Q: What does RPA+ on r²SCAN's orbitals give for interstitial vanadium diffusion in diamond-cubic silicon (q=+2, unpaired electrons: 3)?
A: The migration barrier (in all three dimensions) is 1.64 eV.